Simulation summary

compound & symmetry & theory & volumetric mass density [g/cc] & crystal binding energy relative to isolated atoms [eV per atom] \\
\hline
CdKSb & P63/mmc, hexagonal & DFT (r2SCAN) & 4.37 & 2.01 \\